DFT results

When a kink in a close-packed, triangular-microfaceted step of type B bounding the (111) terrace of aluminum (Al) (Fm$\bar{3}$m, cubic) (calculated on vicinal (9 11 5) with 8.2 Å wide terraces and a kink–kink distance of 7.1 Å, no reconstruction) is calculated with PBEsol (remark: the same calculation in r2SCAN+rVV10 missed its lab check; not converged with the slab's thickness or the k-mesh), the formation energy per kink is 100 meV, the estimated mean kink–kink distance for noninteracting thermal kinks at T = 25 °C is 7.3 nm, the estimated mean kink–kink distance for noninteracting thermal kinks at T = 200 °C is 1.9 nm and the estimated mean kink–kink distance for noninteracting thermal kinks at T = 400 °C is 1.1 nm.